DFT results

LiCdSI [No. 160]
functional: HSE06 hybrid DFT
calculated direct gap E_g^dir: 2.77 eV
calculated band gap in the presence of spin-orbit coupling: 2.61 eV
calculated smallest direct gap including spin–orbit coupling (SOC): 2.61 eV

Y2PbAt2 [No. 166]
functional: r2SCAN+rVV10
minimum Y–Pb interatomic distance: 3.06 angstrom
minimum Y–At interatomic distance: 3.27 angstrom

Ni2Rh2AsP [No. 99]
functional: r2SCAN meta-GGA
calculated band-gap energy: 0.0 eV

α-hafnium nitride iodide
functional: r2SCAN+rVV10
hole eff. mass (a direction): 0.17 m0
effective hole mass along the crystallographic c axis: 1.3 m0
hole mass along the b-axis: 1.7 m0

Cs2Tm2HfTe6 [No. 12]
functional: r2SCAN+rVV10
DOS effective mass m_d* of the conduction band: 0.99 m0
300 K effective density of conduction-band states N_C: 2.5e+19 cm⁻³
E_CB2 − E_CB1: 0.25 eV
effective mass of a hole (m*_h): 0.45 m0
hole density-of-states effective mass: 1.2 m0
effective density of states in the valence band at 300 K: 3.4e+19 cm⁻³

KLiThTe3 [No. 63]
functional: r2SCAN+rVV10
minimum Li–Te interatomic distance: 2.75 angstrom
minimum Th–Te interatomic distance: 3.13 angstrom
minimum K–Te interatomic distance: 3.53 angstrom

TiTaGeC [No. 187]
functional: r2SCAN meta-GGA
modulus of rigidity: 75.0 GPa
modulus of elasticity in tension: 199 GPa
Poisson's ratio (μ): 0.33
ρ: 9.52 g cm⁻³
bulk modulus of elasticity: 190 GPa
universal elastic anisotropy index: 1.7

Y2GeCl8 [No. 12]
functional: HSE06 hybrid DFT
calculated band-gap energy: 3.8 eV